Calculations on a surface O atom (bonded to 2 Hf, and to Hf of the adsorbate; accepting an H bond from O; 0.6 Å below the adsorbate-free surface's top heavy atom) beside intact adsorbed HfBr4 on hydroxylated monoclinic HfO2(-111), with 2.3 terminal OH and 2.3 bridging OH per nm² (coverage 0.76 per nm²) with r2SCAN+rVV10 (remark: at best metastable, as a reacted form is lower; a bond of the surface opens) yield a minimum bond distance r_min(O–Hf) of 2.13 Å, a longest O–Hf bond length of 2.27 Å, an O–Hf bond length to the adsorbate of 1.96 Å and an accepted H-bond length (H···acceptor, O donor) of 1.75 Å.